DFT results

DFT-r2SCAN run on Mg1 Pt2 Sc3 (Pmc2_1, #26) finished: cell parameter a = 4.414 angstrom, b-axis lattice constant = 8.152 angstrom, unit-cell parameter c = 6.674 angstrom